First-principles data

formula, system, functional, remark, result
5-layer stack of WS2 in AbA CaC AbA BaB AbA stacking, "sites labeled bottom to top, uppercase for anions and lowercase for cations", optB86b-vdW, not checked against measurements, lattice constant (fixed at the lone layer's) 3.168 Å; interlayer binding energy (per interface) 25.25 meV/Å²; electrostatic potential step (vacuum above minus below) -0.2 mV; out-of-plane 2D polarization (positive upward) -0.002 pC/m
5-layer stack of MoS2 in AbA CaC BcB CbC BcB stacking, "sites labeled bottom to top, uppercase for anions and lowercase for cations", r2SCAN+rVV10, -, lattice constant (fixed at the lone layer's) 3.171 Å
AbA BaB AcA BaB AbA polytype of 5-layer WSe2, "sites labeled bottom to top, uppercase for anions and lowercase for cations", optB86b-vdW, not checked against measurements, lattice constant (fixed at the lone layer's) 3.297 Å; interlayer binding energy (per interface) 25.13 meV/Å²; electrostatic potential step (vacuum above minus below) 0.0 mV; out-of-plane 2D polarization (positive upward) 0.000 pC/m